Simulation summary

Crystal, Space group, Case, Method, Remark, Result
luzonite Ga3AlAs4, P-43m, "interstitial H, an ordered alloy", DFT-r2SCAN, -, Bader charge of the H atom (defect charge +1) -0.31 e; Bader charge of the H atom (defect charge -1) -0.74 e
"SiH3CH3* → CH3* + SiH3* on Cl-precovered, Si-terminated Mo3Si(110) (8.9 Cl/nm²)", -, 1.35 nm² cell, rev-vdW-DF2, "this method missed its lab check on clean surfaces' barriers; the layer rearranges into a higher form than its reference, and a lower one may exist; it binds differently on the clean surface", "energy of the transition state less that on the clean surface, both relative to the gas 3.17 eV"